Computed values

crystal & symmetry & case & functional & remark & result \\
\hline
Cu2As (copper arsenide) & P4/nmm & (1 0 0) surface, d_slab = 7.5 Å & PBEsol & - & mean nearest-neighbour distance 2.423 Å; film thickness t from the outermost nuclear positions 6.113 Å; smallest interatomic separation 2.390 Å \\
TaNbC2 & R-3m & (10-10) surface, 3.6 Å film & PBEsol & - & mean nearest-neighbour distance 2.094 Å; film thickness t from the outermost nuclear positions 2.288 Å; smallest interatomic separation 2.069 Å \\
MnS2 (manganese disulfide) & Pa-3 & (0 0 1) surface, d_slab = 11.0 Å & PBE & - & mean nearest-neighbour distance 2.250 Å; film thickness t from the outermost nuclear positions 9.994 Å; smallest interatomic separation 2.230 Å \\
HfZrO4 & Cmmm & (010) surface, 6.9 Å film & PBE & - & mean nearest-neighbour distance 2.005 Å; film thickness t from the outermost nuclear positions 6.366 Å; smallest interatomic separation 1.933 Å \\
HfCoSi & - & (110) film, about 8 Å thick (on the ordered crystal's own axes), with Pt for the outermost Co & PBE & - & mean nearest-neighbour distance 2.421 Å; height difference Δz between the highest and lowest atoms 6.290 Å; nearest-neighbour distance from a substitution site to the rest of the slab 2.449 Å \\
Nb2PdS3Se3 & Cm & sheet, 2-layer-thick film & PBE+D3(BJ) & - & mean nearest-neighbour distance 2.460 Å; height difference Δz between the highest and lowest atoms 9.736 Å; average layer spacing d_avg 5.936 Å \\
Ag (silver) & Fm-3m & (1 1 0) surface, d_slab = 5.7 Å & PBEsol & - & mean nearest-neighbour distance 2.785 Å; film thickness t from the outermost nuclear positions 4.086 Å; smallest interatomic separation 2.785 Å \\
BiSbSeTe2 & C2/m & sheet, 2 layers & PBE+D3(BJ) & - & mean nearest-neighbour distance 2.990 Å; height difference Δz between the highest and lowest atoms 17.08 Å; average layer spacing d_avg 9.914 Å \\
GaInSeTe & P3m1 & sheet, 3-layer-thick film & PBE+D3(BJ) & - & mean nearest-neighbour distance 2.641 Å; height difference Δz between the highest and lowest atoms 21.98 Å; average layer spacing d_avg 8.372 Å \\
LiBeAs (lithium beryllium arsenide) & P4/nmm & (1 0 0) surface, d_slab = 9.4 Å & PBE & - & mean nearest-neighbour distance 2.373 Å; film thickness t from the outermost nuclear positions 7.722 Å; smallest interatomic separation 2.189 Å \\
zinc-blende aluminum antimonide & - & (1 1 0) surface, d_slab = 6.6 Å & PBE & - & mean nearest-neighbour distance 2.692 Å; film thickness t from the outermost nuclear positions 4.922 Å; smallest interatomic separation 2.681 Å \\
TiNbO4 (titanium niobium oxide) & I-4m2 & (1 0 0) surface, d_slab = 7.9 Å & PBE & - & mean nearest-neighbour distance 1.892 Å; film thickness t from the outermost nuclear positions 6.252 Å; smallest interatomic separation 1.807 Å \\
Ga6TeSe2S3 & - & sheet & r2SCAN & - & mean nearest-neighbour distance 2.422 Å; height difference Δz between the highest and lowest atoms 4.853 Å; length of lattice vector a 6.484 Å; mean bond length at the Te site for 3-fold coordination 2.622 Å; mean bond length at the Se site for 3-fold coordination 2.436 Å \\
MoP (molybdenum phosphide) & P-6m2 & (11-20) surface, d_slab = 11.3 Å & PBE & - & mean nearest-neighbour distance 2.428 Å; film thickness t from the outermost nuclear positions 10.01 Å; smallest interatomic separation 2.376 Å \\
FeCl2 & P42/mnm & (100) surface, 11.9 Å film & PBE & not the ground state & mean nearest-neighbour distance 2.374 Å; film thickness t from the outermost nuclear positions 11.96 Å; smallest interatomic separation 2.371 Å \\
TiCrC2 (titanium chromium carbide) & R-3m & (11-20) surface, d_slab = 4.4 Å & PBEsol & doubtful & mean nearest-neighbour distance 1.967 Å; film thickness t from the outermost nuclear positions 3.043 Å; smallest interatomic separation 1.908 Å \\
NiSi2 (nickel disilicide) & P-3m1 & (0001) surface, d_slab = 10.6 Å & PBEsol & - & mean nearest-neighbour distance 2.369 Å; film thickness t from the outermost nuclear positions 8.973 Å; smallest interatomic separation 2.320 Å \\
Ga2AlAsSb2 & - & (010) film, about 9 Å thick ({100} on the underlying tetragonal axes), with N for the outermost As & PBE & - & mean nearest-neighbour distance 2.459 Å; height difference Δz between the highest and lowest atoms 7.279 Å; nearest-neighbour distance from a substitution site to the rest of the slab 1.921 Å \\
TiCu2Al & P4mm & (110) surface, 8.3 Å film & PBE & - & mean nearest-neighbour distance 2.508 Å; film thickness t from the outermost nuclear positions 6.535 Å; smallest interatomic separation 2.485 Å \\
Cs2O6BrCl & Cm & (0 1 0) surface, d_slab = 9.6 Å & PBEsol & - & mean nearest-neighbour distance 1.896 Å; film thickness t from the outermost nuclear positions 8.678 Å; smallest interatomic separation 1.492 Å \\
HfTiSi4 (hafnium titanium silicide) & Amm2 & (0 1 0) surface, d_slab = 3.6 Å & PBE & - & mean nearest-neighbour distance 2.435 Å; film thickness t from the outermost nuclear positions 4.652 Å; smallest interatomic separation 2.345 Å \\
VWN2 & Imm2 & (100) surface, 4.2 Å film & PBE & - & mean nearest-neighbour distance 2.022 Å; film thickness t from the outermost nuclear positions 2.665 Å; smallest interatomic separation 1.985 Å \\
Zn2HgSeTe2 & P3m1 & (11-20) surface, d_slab = 8.6 Å & PBEsol & - & mean nearest-neighbour distance 2.547 Å; film thickness t from the outermost nuclear positions 7.607 Å; smallest interatomic separation 2.408 Å \\
L11 NiCu & R-3m & (11-20) surface, 7.4 Å film & PBEsol & - & mean nearest-neighbour distance 2.397 Å; film thickness t from the outermost nuclear positions 6.143 Å; smallest interatomic separation 2.343 Å \\